DFT results

Crystal; Symmetry; Functional; Heat of formation [eV atom⁻¹]
Cd₄ZnS₄Se; R3m; HSE06 hybrid DFT; -0.80
RhNi₄; I4/m; MACE-MPA-0 (machine-learned potential); 0.01